Calculated properties

Crystal  Symmetry  Case  Theory  Remark  Result  expt.
wurtzite ZnS  -  point defect Va(S)×, 36 atoms/cell  HSE06@PBE  -  calculated max. energy gap near EF 2.733 eV; calculated E_LUMO − E_HOMO 2.733 eV  undoped ZnS (2H, P63mc): band gap 3.91 eV (2 K, gap at Gamma)
Al₂NP(112̄0)  P3m1, #156  5.2 Å thick  HSE06  -  calculated smallest valence-to-conduction band gap at the same k-point 2.485 eV  -
BN  P6̄m2, #187  2D slab, thickness of 4 layers  rev-vdW-DF2  doubtful  EA 1.74 eV  BN (cubic, F-43m): electron affinity -0.3 eV
Ba₂SrTi₃O₉  Pmm2, #25  point defect Va(Ti)× (site 2 of 2), 30 atoms/cell  PBE  -  maximum local spin moment 0.484 Bohr magnetons  -
FeSb₂  -  (010) surface slab, ca. 13 Å thick  PBE  doubtful  average DOS within approximately ±0.2 eV of the Fermi level 0.633 states/eV per atom  -
ZrTiVN₃(112̄0)  P3m1, #156  4.6 Å thick  PBE  doubtful: it includes the strain energy of another functional's geometry  surface formation energy 2.50 J/m^2  -
Al₄PAs₃(010)  Cm, #8  9.9 Å thick  rSCAN  -  valence band maximum below the vacuum level 5.83 eV  -
PtCuAl₄(112̄0)  R3̄m, #166  4.1 Å thick  r2SCAN  -  average distance from each atom to its closest neighbor 2.430 angstrom; slab thickness d between the centres of the outermost atoms 2.037 angstrom; shortest nearest-neighbor distance 2.404 angstrom  -
Sc₅InN₆(100)  C2/m, #12  14.3 Å thick  PBE  -  EA 2.90 eV  -
W₂S₃Te  P3m1, #156  point defect As(S) (site 3 of 3), sublattice concentration 1/12  PBE+D3(BJ)  -  energy of substitution 1.75 eV  -
Ga₂SeS(100)  Pmn2₁, #31  3.7 Å thick  PBEsol  -  surface formation energy 0.27 J/m^2  -
Na₆TlBi  R3̄m, #166  point defect Va(Na)× (next to 1 Bi, 10 Na and 3 Tl), 32-atom supercell, elemental reference states  PBEsol  -  defect formation energy 0.45 eV  -
WMoSi₄(100)  C2/m, #12  11.8 Å thick  WC  doubtful: it includes the strain energy of another functional's geometry  surface formation energy 2.62 J/m^2  -
CuZnAl₄(100)  I422, #97  6.2 Å thick  PBEsol  doubtful: it includes the strain energy of another functional's geometry  surface formation energy 1.12 J/m^2  -
ZnSnBi₂  R3m, #160  -  WC  -  average DOS within approximately ±0.4 eV of the Fermi level 0.205 states/eV per atom  -
AlInGa₂P₄  I4̄2m, #121  -  PBE+D3(BJ)  -  volume 21.8 A^3/atom  -
GeSiN₂O  P2₁, #4  point defect Va(Si)×, 30-atom supercell, elemental reference states  SevenNet-0 (machine-learned potential)  -  defect formation energy 12.25 eV  -
InAl₂P₃  P3m1, #156  point defect Al(P)× (next to 1 Al and 3 In), 24 atoms/cell  r2SCAN  -  calculated max. energy gap near EF 0.225 eV; calculated E_LUMO − E_HOMO 0.000 eV  -
TiCrP  P6̄2m, #189  point defect Cu(Cr), sublattice concentration 1/9  r2SCAN  -  average DOS within approximately ±0.4 eV of the Fermi level 0.509 states/eV per atom  -
Pt₄Se₅Te₃  P3m1, #156  -  optB88-vdW  -  average DOS within approximately ±0.4 eV of the Fermi level 0.322 states/eV per atom  -
HfSnO₄(010)  P2₁/m, #11  3.5 Å thick  PBEsol  -  calculated band-gap energy 2.78 eV  -
Re3Co  P63/mmc  (10-10) surface, 4.6 Å film  LDA  -  workfunction 5.00 eV  -
full-Heusler Ni₂MnSn(110)  -  8.4 Å thick  PBE  -  magnetic moment per atom 1.09 μ_B/atom  -
Li₂TaNbO₆  R3, #146  point defect Hf(Nb), sublattice concentration 1/4  PBEsol  -  total magnetic moment per cell 0.998 Bohr magnetons; maximum local spin moment 0.075 Bohr magnetons  -
InBr  Cmcm, #63  2D slab, 1 monolayer  vdW-DF2  -  energy of cleavage 0.22 J/m^2  -
Cd₂HgS₂Se(010)  Cm, #8  6.2 Å thick  PBE  -  EA 4.06 eV  -
SiSn(010)  Amm2, #38  H-terminated 8.4 Å slab  PBEsol  -  distance between the slab's top and bottom atomic planes, not counting H 8.326 angstrom; minimum pair distance r_min (H atoms omitted) 2.345 angstrom  -
Co3Ag  Pmmn  -  PBEsol  -  magnetic moment per atom 1.32 μ_B/atom  -
AlIn₃Sb₂As₂  Cmm2, #35  -  MACE-MPA-0 (machine-learned potential)  -  ΔEf -0.19 eV/atom  -
TaNbN₂(100)  Amm2, #38  10.3 Å thick  PBE  -  surface formation energy 3.00 J/m^2  -
InAl₂GaSe₆  Cm, #8  2D slab, thickness of 2 layers  PBE+D3  -  calculated band-gap energy 0.47 eV  -
Hf₂TiNbO₈  I4̄m2, #119  -  PBEsol  -  calculated band-gap energy 0.00 eV  -